First-principles data

## Ru(C2H5)Cp(CO)2 adsorbed on Ru(0001)
rev-vdW-DF2 results
ΔZPE of adsorption: -0.04 eV
q_Bader(ads): -0.84 e
work function shift on adsorption at 1 adsorbate per 1.59 nm²: -0.84 eV
highest adsorbate normal-mode frequency (harmonic approximation): 3169 cm⁻¹

## HF adsorbed on Al-terminated Al3Ti(110)
rev-vdW-DF2 results
ΔZPE of adsorption: 0.01 eV
q_Bader(ads): -0.11 e
work function shift on adsorption at 1 adsorbate per 1.4 nm²: 0.39 eV
highest adsorbate normal-mode frequency (harmonic approximation): 3535 cm⁻¹

## Mo(CO)₆(ads) on Si-terminated MoSi₂(112), tetragonal phase
rev-vdW-DF2 results
remark: some starts fell apart, so it may be short-lived
ΔZPE of adsorption: 0 eV
q_Bader(ads): -2.13 e
work function shift on adsorption at 1 adsorbate per 1.65 nm²: 0.33 eV
highest adsorbate normal-mode frequency (harmonic approximation): 2052 cm⁻¹

## TiI4 adsorbed on Si/Ti-terminated C54-TiSi2(131) (axes a < b < c)
rev-vdW-DF2 results
remark: some starts fell apart, so it may be short-lived
ΔZPE of adsorption: 0.01 eV
q_Bader(ads): -0.69 e
work function shift on adsorption at 1 adsorbate per 1.11 nm²: 0.13 eV
highest adsorbate normal-mode frequency (harmonic approximation): 253 cm⁻¹

## Zn(C₂H₅)₂ on Mo(110)
rev-vdW-DF2 results
remark: some starts fell apart, so it may be short-lived
ΔZPE of adsorption: -0.05 eV
q_Bader(ads): -0.42 e
work function shift on adsorption at 1 adsorbate per 1.12 nm²: -0.39 eV
highest adsorbate normal-mode frequency (harmonic approximation): 2995 cm⁻¹

## Al(CH₃)₂Cl/Al₃Sc(111) with mixed Al/Sc termination
rev-vdW-DF2 results
remark: some starts fell apart, so it may be short-lived
ΔZPE of adsorption: 0.02 eV
q_Bader(ads): -0.40 e
work function shift on adsorption at 1 adsorbate per 1.16 nm²: 0.20 eV
highest adsorbate normal-mode frequency (harmonic approximation): 3009 cm⁻¹

## SiFI₃ adsorbed on Ru/Si-terminated CsCl-type RuSi(110)
rev-vdW-DF2 results
remark: some starts fell apart, so it may be short-lived
ΔZPE of adsorption: 0.01 eV
q_Bader(ads): 0.08 e
work function shift on adsorption at 1 adsorbate per 0.97 nm²: -0.57 eV
highest adsorbate normal-mode frequency (harmonic approximation): 844 cm⁻¹

## Ir(CH2CHCH2)3 adsorbed on Al/Ir-terminated IrAl(110)
rev-vdW-DF2 results
ΔZPE of adsorption: 0 eV
q_Bader(ads): 0.30 e
work function shift on adsorption at 1 adsorbate per 1.79 nm²: -1.41 eV
highest adsorbate normal-mode frequency (harmonic approximation): 3122 cm⁻¹

## AlHCl₂ on Ir(111)
rev-vdW-DF2 results
remark: a bond is so stretched that an adsorbate may be little more than its pieces
ΔZPE of adsorption: 0.04 eV
q_Bader(ads): 0.65 e
work function shift on adsorption at 1 adsorbate per 1.03 nm²: 0.18 eV
highest adsorbate normal-mode frequency (harmonic approximation): 2000 cm⁻¹

## HF on Rh(211)
rev-vdW-DF2 results
ΔZPE of adsorption: 0.03 eV
q_Bader(ads): -0.07 e
work function shift on adsorption at 1 adsorbate per 1.07 nm²: 0.20 eV
highest adsorbate normal-mode frequency (harmonic approximation): 3337 cm⁻¹

## HiPr-amd adsorbed on Al-terminated θ-CuAl2(001), HiPr-amd: N,N'-diisopropylacetamidine
rev-vdW-DF2 results
ΔZPE of adsorption: 0.04 eV
q_Bader(ads): -1.70 e
work function shift on adsorption at 1 adsorbate per 1.83 nm²: -0.76 eV
highest adsorbate normal-mode frequency (harmonic approximation): 3321 cm⁻¹

## CH₂CO on Cu(111)
rev-vdW-DF2 results
ΔZPE of adsorption: 0.04 eV
q_Bader(ads): 0.09 e
work function shift on adsorption at 1 adsorbate per 0.9 nm²: -0.72 eV
highest adsorbate normal-mode frequency (harmonic approximation): 3083 cm⁻¹